First-principles data

Q: What does DFT-r2SCAN give for monoclinic hafnium dioxide?
A: The highest phonon frequency is 24.4 THz, the direction-averaged slow transverse sound speed is 2.95 km/s, the direction-averaged fast transverse sound speed is 3.51 km/s and the direction-averaged longitudinal sound speed is 6.10 km/s.